## Al3BC3 in P63/mmc, hexagonal, temperature: 1600
PET-MAD results
mean linear thermal expansion coefficient from 300 to 1600 K by molecular dynamics with a universal interatomic potential: 8.0 ppm/K